r2SCAN meta-GGA gives the (0001) surface of Ag8Cu in P-31m (6.9 Å film) a specific surface energy of 0.91 J/m2.
HSE06 hybrid DFT predicts that CsCl-type RhZn(110) surface (14.7 Å thick film) (remark: doubtful: it includes the strain energy of another functional's geometry) has a specific surface energy of 1.79 J/m2.
DFT-LDA gives MgCdZnSe₃(112̄0) surface in P3m1, #156 (10.4 Å thick film) (remark: doubtful: it includes the strain energy of another functional's geometry) a specific surface energy of 0.46 J/m2.
PET-OMAD-S (machine-learned potential) gives Li₂AuSn₂(001) surface in I4₁/amd, #141 (19.6 Å thick film) a specific surface energy of 0.90 J/m2.
TM predicts that YSc₄(110) surface in I4/m, #87 (5.2 Å thick film) (remark: doubtful: it includes the strain energy of another functional's geometry) has a specific surface energy of 1.51 J/m2.
HSE06 hybrid DFT predicts that CdHg₄S₂Se₃(010) surface in Imm2, #44 (8.5 Å thick film) (remark: doubtful: it includes the strain energy of another functional's geometry) has a specific surface energy of 0.19 J/m2.
PBEsol+SOC gives Co₂Pt(100) surface in Pnma, #62 (5.1 Å thick film) (remark: doubtful: it includes the strain energy of another functional's geometry) a specific surface energy of 2.54 J/m2.
HSE06 hybrid DFT predicts that the (001) surface of VPd in P4/nmm (17.8 Å film) (remark: doubtful: it includes the strain energy of another functional's geometry) has a specific surface energy of 1.76 J/m2.
HSE06 hybrid DFT predicts that the (101) surface of Hf5Ru4Zn in P4/mmm (12.6 Å film) (remark: doubtful: it includes the strain energy of another functional's geometry) has a specific surface energy of 2.80 J/m2.
DFT (PBEsol) predicts that the (110) surface of YbPb in P4/mmm (5.0 Å film) has a specific surface energy of 0.67 J/m2.
DFT (PBEsol) gives ScNiP(010) surface in Pnma, #62 (7.4 Å thick film) a specific surface energy of 2.17 J/m2.
DFT (PBEsol) predicts that V₅Pt₄Ni(101) surface in P4/mmm, #123 (10.5 Å thick film) has a specific surface energy of 2.96 J/m2.
WC gives RhPd₄Ni₄(110) surface in I4/mmm, #139 (11.2 Å thick film) (remark: doubtful: it includes the strain energy of another functional's geometry) a specific surface energy of 2.00 J/m2.
r2SCAN meta-GGA predicts that TiCo(100) surface in Pnma, #62 (10.4 Å thick film) has a specific surface energy of 2.47 J/m2.
r2SCAN meta-GGA gives LaHfRh₂(110) surface in P4/mmm, #123 (4.6 Å thick film) a specific surface energy of 1.12 J/m2.
PET-MAD-S 1.6 (machine-learned potential) gives Tl₄InBr₅(110) surface in I4/m, #87 (14.6 Å thick film) a specific surface energy of 0.12 J/m2.
r2SCAN meta-GGA predicts that Sr₃Cu₂In₄(110) surface in C2/m, #12 (12.9 Å thick film) (remark: doubtful: the cells may differ in a second way, such as a distortion that only some of them made, so their differences needn't come from the stated change) has a specific surface energy of 0.79 J/m2.
MACE-MPA-0 (machine-learned potential) predicts that MgZnO₂(100) surface in Pna2₁, #33 (14.1 Å thick film) has a specific surface energy of 1.10 J/m2.
DFT (PBEsol) gives Au₅Cu₄Ge(101) surface in P4/mmm, #123 (12.2 Å thick film) a specific surface energy of 1.26 J/m2.
r2SCAN+SOC predicts that tantalum arsenide(101̄0) surface in P6₃/mmc, #194 (11.6 Å thick film) (remark: doubtful: it includes the strain energy of another functional's geometry) has a specific surface energy of 1.57 J/m2.
HSEsol gives BaPd₂InGe(100) surface in P4/nmm, #129 (4.5 Å thick film) (remark: doubtful: it includes the strain energy of another functional's geometry) a specific surface energy of 0.78 J/m2.
DFT-LDA predicts that NbPtCu(112̄0) surface in P6̄m2, #187 (6.5 Å thick film) (remark: doubtful: it includes the strain energy of another functional's geometry) has a specific surface energy of 2.89 J/m2.
BLYP predicts that the (11-20) surface of PtPdAgB in R3m (6.1 Å film) (remark: doubtful: it includes the strain energy of another functional's geometry) has a specific surface energy of 0.89 J/m2.
r2SCAN meta-GGA predicts that Ta₂Mo₅(101̄1) surface in R3̄m, #166 (7.6 Å thick film) has a specific surface energy of 3.46 J/m2.
r2SCAN+rVV10 predicts that Ti₃MoCo₂(101) surface in P4/mmm, #123 (11.4 Å thick film) has a specific surface energy of 2.97 J/m2.
r2SCAN meta-GGA predicts that the (100) surface of Ca2AlF8 in C2/m (13.1 Å film) has a specific surface energy of 0.68 J/m2.
HSEsol gives Mo₆Ni₇(101̄1) surface in R3̄m, #166 (8.0 Å thick film) (remark: doubtful: it includes the strain energy of another functional's geometry) a specific surface energy of 3.10 J/m2.
EAM (force field) predicts that ZrNi₅Al₄(110) surface in P4/mmm, #123 (4.1 Å thick film) has a specific surface energy of 1.34 J/m2.
HSE06 hybrid DFT gives YAu₂Ga₂(100) surface in I4/mmm, #139 (6.0 Å thick film) (remark: doubtful: it includes the strain energy of another functional's geometry) a specific surface energy of 1.21 J/m2.
DFT-LDA predicts that Mg₄NiCu(101) surface in P4/mcc, #124 (8.0 Å thick film) (remark: doubtful: it includes the strain energy of another functional's geometry) has a specific surface energy of 1.14 J/m2.
PET-OMat-S (machine-learned potential) predicts that uranium dibismuthide(100) surface in P4/nmm, #129 (11.0 Å thick film) (remark: not the ground state) has a specific surface energy of 0.73 J/m2.
DFT-LDA gives Mg₃Ga₂Al(010) surface in Ibam, #72 (21.3 Å thick film) (remark: doubtful: it includes the strain energy of another functional's geometry) a specific surface energy of 0.82 J/m2.